{"formula": "rhombohedral Sr2TeCl2", "sg": "R-3m", "xc": "r2SCAN+D3(BJ)", "hole effective mass (harmonic mean over directions) [mₑ]": 0.728, "Voigt–Reuss–Hill shear modulus [GPa]": 9.84, "E_Hill [GPa]": 25.20, "stiffness matrix element C11 [GPa]": 53.98, "stiffness matrix element C12 [GPa]": 15.55}
{"formula": "Ca2ZnS3", "sg": "P-3m1", "xc": "WC", "hole effective mass (harmonic mean over directions) [mₑ]": 0.497, "stiffness matrix element C12 [GPa]": 59.24, "stiffness matrix element C13 [GPa]": 49.17, "stiffness matrix element C33 [GPa]": 121.0}
{"formula": "rhombohedral K4CdAsP", "sg": "R3m", "xc": "PBEsol", "hole effective mass (harmonic mean over directions) [mₑ]": 2.007}
{"formula": "monoclinic ZrTeSe4", "sg": "C2/m", "xc": "rev-vdW-DF2", "hole effective mass (harmonic mean over directions) [mₑ]": 0.138, "Voigt–Reuss–Hill shear modulus [GPa]": 21.04, "E_Hill [GPa]": 51.63, "ν_H": 0.227}
{"formula": "orthorhombic PbAl2HfO6", "sg": "Amm2", "xc": "TASK", "remark": "doubtful", "hole effective mass (harmonic mean over directions) [mₑ]": 1.254}
{"formula": "tetragonal tungstic oxide", "sg": "P-421m", "case": "ε_biax = +1.5% in the (110) plane, all other strains zero", "xc": "LAK", "remark": "doubtful", "hole effective mass (harmonic mean over directions) [mₑ]": 1.718}
{"formula": "high tridymite (silicon dioxide)", "case": "applied [11-20]–[0001] shear of +2.25%", "xc": "r2SCAN", "remark": "doubtful", "hole effective mass (harmonic mean over directions) [mₑ]": 1.472}
{"formula": "orthorhombic PbGaBO4", "sg": "Pnma", "xc": "PBEsol", "hole effective mass (harmonic mean over directions) [mₑ]": 2.795}
{"formula": "tetragonal Fr2NiH4", "sg": "I4/mmm", "case": "in the Fr2PtH4 lattice", "xc": "r2SCAN", "remark": "doubtful", "hole effective mass (harmonic mean over directions) [mₑ]": 7.751}
{"formula": "rhombohedral Cu3VSSe3", "sg": "R3m", "xc": "TASK", "hole effective mass (harmonic mean over directions) [mₑ]": 0.687}
{"formula": "C32H22O2", "sg": "P21/c", "case": "at 2 GPa", "xc": "LDA", "hole effective mass (harmonic mean over directions) [mₑ]": 0.674}
{"formula": "cubic perovskite lanthanum gallium oxide", "xc": "PBEsol", "remark": "doubtful", "hole effective mass (harmonic mean over directions) [mₑ]": 0.976}
{"formula": "monoclinic Ge3Sn2SeTe4", "sg": "Cm", "xc": "r2SCAN", "hole effective mass (harmonic mean over directions) [mₑ]": 0.134}
{"formula": "tetragonal CsKCa2As2", "sg": "P4mm", "xc": "r2SCAN", "hole effective mass (harmonic mean over directions) [mₑ]": 0.866, "optical transition energy (median) [eV]": 4.176}
{"formula": "monoclinic RbZn2I5", "sg": "C2", "xc": "SOGGA", "remark": "doubtful", "hole effective mass (harmonic mean over directions) [mₑ]": 0.976}
{"formula": "orthorhombic CsMg3CdAs3", "sg": "Pmm2", "xc": "PBEsol", "hole effective mass (harmonic mean over directions) [mₑ]": 1.313, "Voigt–Reuss–Hill shear modulus [GPa]": 18.78, "E_Hill [GPa]": 46.40, "ν_H": 0.235, "longitudinal acoustic velocity (polycrystalline average) [km s⁻¹]": 3.571}
{"formula": "tetragonal ZnGaAlS4", "sg": "I-4", "case": "-2.4% isotropic strain within the (001) plane", "xc": "PBEsol", "remark": "doubtful", "hole effective mass (harmonic mean over directions) [mₑ]": 0.501}
{"formula": "TaNb2Se6H3", "sg": "Cc", "xc": "r2SCAN+D3(BJ)", "remark": "doubtful: two programs disagree under rVV10", "hole effective mass (harmonic mean over directions) [mₑ]": 1.030}
{"formula": "orthorhombic SiI3At", "sg": "Pmn21", "case": "under 4 GPa pressure", "xc": "rev-vdW-DF2", "hole effective mass (harmonic mean over directions) [mₑ]": 0.656}
{"formula": "SnC2N2Se2", "sg": "P-1", "case": "at 2 GPa", "xc": "r2SCAN+rVV10", "remark": "doubtful", "hole effective mass (harmonic mean over directions) [mₑ]": 0.535}
{"formula": "monoclinic In2Te2ClBr", "sg": "Cm", "xc": "vdW-DF-cx", "hole effective mass (harmonic mean over directions) [mₑ]": 0.818}
{"formula": "orthorhombic ScB2YN4", "sg": "Pmm2", "xc": "r2SCAN", "hole effective mass (harmonic mean over directions) [mₑ]": 1.284}
{"formula": "orthorhombic MgZnNa4Si2Se8", "sg": "Amm2", "case": "under 1 GPa pressure", "xc": "r2SCAN", "remark": "doubtful", "hole effective mass (harmonic mean over directions) [mₑ]": 1.034}
{"formula": "titania(B)", "case": "applied [001]–[010] shear of +4.5%", "experimental value": "unstrained TiO2 (anatase, I41/amd): hole mass 0.8 m_e", "xc": "LDA", "hole effective mass (harmonic mean over directions) [mₑ]": 3.709}
{"formula": "Ta3NbSn2Se12", "sg": "P1", "xc": "r2SCAN", "remark": "doubtful: the gap is so narrow that the bands may be inverted", "hole effective mass (harmonic mean over directions) [mₑ]": 0.310}
{"formula": "orthorhombic LiAgGa2Sn2Se8", "sg": "Imm2", "xc": "r2SCAN", "remark": "doubtful", "hole effective mass (harmonic mean over directions) [mₑ]": 0.754}
{"formula": "triclinic C10H12As2O4", "sg": "P-1", "xc": "rVV10", "remark": "doubtful", "hole effective mass (harmonic mean over directions) [mₑ]": 3.800}
{"formula": "WMo2Se6", "sg": "P-6m2", "xc": "GFN1-xTB (tight binding)", "remark": "doubtful: it relaxed to a cell whose proportions differ from the given one's by over 8%", "hole effective mass (harmonic mean over directions) [mₑ]": 0.827}
{"formula": "Mg4CdZnS6", "sg": "P2/m", "xc": "r2SCAN+D4", "hole effective mass (harmonic mean over directions) [mₑ]": 0.786}
{"formula": "monoclinic CH7N7O4", "sg": "Pc", "case": "+2.4% isotropic strain within the (001) plane", "xc": "r2SCAN+D3(BJ)", "remark": "doubtful", "hole effective mass (harmonic mean over directions) [mₑ]": 4.862}
{"formula": "BaTiO3", "sg": "Amm2", "case": "+5.4% shear strain between [001] and [010]", "xc": "GLLB-SC", "remark": "doubtful", "hole effective mass (harmonic mean over directions) [mₑ]": 1.461}
{"formula": "rhombohedral Pb2Y2ZnW2O12", "sg": "R-3", "case": "+0.5% isotropic strain within the (0001) plane", "xc": "PBEsol", "hole effective mass (harmonic mean over directions) [mₑ]": 0.949, "elastic strain energy [meV per atom]": 0.465, "half-trace of the in-plane stress tensor (compression negative) [GPa]": 1.438}